First-principles data

When Rb2HgZn2GeTe6 (11-2) (C2/c) is calculated with r2SCAN+rVV10, the surface energy γ is 0.31 J/m².
When Mg6Cd2SeS7 (001) (P-4m2) is calculated with DFT (r2SCAN) (remark: may be polar), the surface energy γ is 1.67 J/m².
We ran DFT (r2SCAN) on Ru5Si3 (041) (Pbam) and found that its surface energy γ is 2.18 J/m².
We ran DFT (r2SCAN) on ZrCuZn2 (331) (Fm-3m) and found that its surface energy γ is 1.50 J/m².
We ran DFT (r2SCAN) on the (201) surface of BiAsO3 (Cc) and found that its surface energy γ is 0.47 J/m².
When RbWSbO6 (013) (Ima2) is calculated with DFT (r2SCAN) (remark: may be polar), the surface energy γ is 1.04 J/m².
We ran DFT (r2SCAN) on BN (0001) (P6_3/mmc) and found that its surface energy γ is 0.06 J/m².
We ran r2SCAN+rVV10 on Cd2InAsS2 (130) (Cmc2_1) and found that its surface energy γ is 0.54 J/m².
We ran r2SCAN+rVV10 on the (001) surface of Sr14Ge11N6 (Pmmn) and found that its surface energy γ is 0.79 J/m².
We ran r2SCAN+rVV10 on TlI3 (11-22) (P-3c1) and found that its surface energy γ is 0.23 J/m².
When the (0001) surface of Cs5SiAs3 (P-62m) is calculated with DFT (r2SCAN), the surface energy γ is 0.07 J/m².
When Sb2Br5Cl (01-1) (P1) is calculated with r2SCAN+rVV10, the surface energy γ is 0.14 J/m².
When Sr3Mg6Sn2Si3 (11-20) (P6_3/m) is calculated with DFT (r2SCAN) (remark: may be polar), the surface energy γ is 0.78 J/m².
When the (011) surface of NbMo2C2 (Cmcm) is calculated with DFT-PBEsol, the surface energy γ is 2.53 J/m².
When the (110) surface of Pb4Zr3TiO12 (Cm) is calculated with DFT (r2SCAN) (remark: perhaps lowered by a distortion), the surface energy γ is 0.96 J/m².
When KSn2Br5 (001) (I4/mcm) is calculated with r2SCAN+rVV10, the surface energy γ is 0.23 J/m².
When the (11-20) surface of SiPF7 (R3m) is calculated with r2SCAN+rVV10, the surface energy γ is 0.07 J/m².
When Li10Au3Zn4GaAl2As10 (150) (C2) is calculated with DFT (r2SCAN), the surface energy γ is 0.58 J/m².
We ran DFT (r2SCAN) on Cs2LiVO4 (010) (Cmc2_1) and found that its surface energy γ is 0.16 J/m².
When the (001) surface of Cs2RbHf3Ge3SbO16 (Cm) is calculated with DFT (r2SCAN) (remark: may be polar), the surface energy γ is 0.87 J/m².
We ran DFT (r2SCAN) on Mg5Ga3 (321) (I4/mcm) and found that its surface energy γ is 0.74 J/m².
When the (20-21) surface of Zr2Nb (P-3m1) is calculated with DFT (r2SCAN) (remark: perhaps lowered by a distortion), the surface energy γ is 1.68 J/m².
When LaBiO4 (021) (C2/c) is calculated with DFT (r2SCAN), the surface energy γ is 0.71 J/m².
We ran DFT (r2SCAN) on TmSiO (10-10) (P6_3mc) and found that its surface energy γ is 1.16 J/m².